Calculated properties

crystal, system, theory, remark, result
low-density amorphous InGaZnO4 (5.53 g/cm³), "Ga atom (bonded to 4 O; 3.14 Å from the defect) at an O vacancy holding two H (charge +2; as one H on metal and a hydroxyl; the missing O was bonded to 1 In and 2 Ga; nearest metals Ga at 1.7 Å, In at 2.2 Å, Ga at 2.5 Å, Zn at 3.0 Å and Ga at 3.5 Å)", r2SCAN meta-GGA, "not checked against measurements; a learned potential made the glass; without the cell's charged background, about 0.2 eV higher per unit of positive charge; with the core hole its sign may differ", initial-state Ga 1s core-level binding energy shift relative to the Ga average in the defect-free film 0.04 eV; defect-induced initial-state shift in the Ga 1s binding energy of the same atom 0.06 eV
low-cristobalite SiO2 (101) facet terminated by single silanols at 4.9/nm², "Hf atom (in C12H29HfO4; bonded to 4 O, and to 2 O of the surface) of reacted Hf(OiPr)4 (turned into C12H29HfO4 (with H from the slab, on O)), areal coverage of 0.61 per square nanometer", r²SCAN+rVV10, other products may be lower, minimum Hf–O bond length 1.92 Å; distance from Hf to its farthest bonded O neighbor 2.31 Å; length of the shortest bond from hafnium to surface oxygen 2.06 Å; largest Hf(adsorbate)–O(surface) bond distance 2.46 Å; height above the topmost non-hydrogen atom of the adsorbate-free surface 1.5 Å
O interstitial in amorphous In-Ga-Zn-O (In:Ga:Zn = 1:3:2), "at a site where it rests at charge 0 as a peroxide ion, with O bonded to Ga at 1.88 Å, Zn at 2.08 Å, and O bonded to Ga at 1.84 Å", r2SCAN meta-GGA, "a learned potential made the glass; not checked against measurements, and a related check on crystals missed; a single hole may be bound too weakly; one site in one model", effective U of the defect -0.09 eV
interstitial C at the Σ5 (310)[001] symmetric tilt grain boundary in θ-CuAl2, one solute atom per 0.91 nm², DFT (PBEsol), not checked against measurements, "Rice-Wang change in work of separation per solute atom, solute at its most stable site on either fracture surface (negative if embrittling) -0.39 eV"
amorphous Al2O3 with a surface fluorine density of 7.2 nm⁻², "surface Al atom (bonded to F and 4 O, and to Cl of the adsorbate; 1.8 Å below the adsorbate-free surface's top heavy atom) beside intact adsorbed SiMe3Cl, areal coverage of 0.90 per square nanometer", PBEsol ΔSCF on r²SCAN+rVV10 geometries, "its lab check passed, but had no case like this; one small patch, and a learned potential made the glass; the surface is metastable, as it has a lower form; its calibration, in a metal, may not carry over", Al 2p3/2 XPS binding energy referred to the vacuum level of the surface before adsorption and calibrated to a single measured peak 81.52 eV
amorphous In-Ga-O with In:Ga = 1:5, "Ga atom (bonded to 5 O at 1.85 to 2.27 Å), quenched sample no. 1, free of defects", HSE06 on r²SCAN geometries, such values missed their lab check; a learned potential made the glass, ⁷¹Ga quadrupolar coupling constant C_Q 14.2 MHz
AlH(N(CH3)2)* dissociation to Al(N(CH3)2)* and H* on the W(110) surface, -, r²SCAN+rVV10//rev-vdW-DF2, the same calculation in rev-vdW-DF2 missed its lab check, barrier height from the adsorbed reactant to the transition state 0.07 eV
TiO2 in the amorphous state, "reaction Ti-O + H2 → Ti-H + H-O of one molecule with one Ti-O bond, at a typical 1.92 Å bond making Ti–O–Ti angles of 102° and 160°, target Ti bonded to 6 O, leaving O to 3 Ti", r²SCAN+rVV10, "barely checked against measurements; a learned potential made the glass; probably about 0.2 eV too low, to judge by coupled cluster on molecules; the search is unsure in glasses with a metal; reducing the cations instead may be far more favourable; the attacked bond doesn't fully break", transition-state energy relative to the gas-phase molecule and pristine glass 2.17 eV; barrier to reaction from the molecule's energetically most favourable state beside the bond 1.83 eV